Computed values

* ScAgZn<sub>2</sub> [Fm-3m, No. 225]: PBEsol density of states N(E) averaged over approximately E<sub>F</sub> ± 0.2 eV 0.366 states/eV per atom, Fermi velocity averaged over the Fermi surface 5.958 10⁵ m/s
* Ni<sub>4</sub>AgAl<sub>5</sub> [P4/mmm, No. 123]: HSE03 calculated band gap E<sub>g</sub> 0.00 eV
* InPd₂Dy [Fm3̄m], (110) slab, 4.7 Å thick: PBEsol (remark: doubtful) density of states N(E) averaged over approximately E<sub>F</sub> ± 0.2 eV 2.061 states/eV per atom
* AuAg<sub>5</sub>Zn<sub>6</sub>(100) surface [C2/m, No. 12], 6.8 Å film: HSE06 (remark: doubtful: the k-mesh, or the interpolation on it, may be too coarse) electron work function 4.57 eV
* Hf3ZrP3O [Imma]: MACE-MPA-0 (machine-learned potential) maximum zone-centre vibrational frequency of the computational cell 348.2 1/cm
* Sr<sub>2</sub>LaRh(11-20) surface [R3m, No. 160], 10.4 Å film: LDA electron work function 2.69 eV
* B3N2P [C222], S substituting for N (site 3 of 3), 1 in 8: HSE06 (remark: doubtful: it includes the strain energy of another functional's geometry) substitutional energy 4.07 eV
* CoNi<sub>5</sub>(11-20) surface [P-6m2, No. 187], 3.7 Å film: HSE06 (remark: doubtful: the run may have ended in a false, metastable or unconverged electronic or spin state) total magnetic moment per atom 1.11 μB per atom